* gold indium gallium oxide (Au<sub>2</sub>InGaO<sub>4</sub>) [#51]: r2SCAN (remark: without LO-TO splitting) top optical phonon 690 cm-1
* Pd-Au-Ag compound Pd<sub>5</sub>AuAg<sub>2</sub> [#10]: HSE06 lowest optical phonon at the zone centre (negative if imaginary) 55.08 cm⁻¹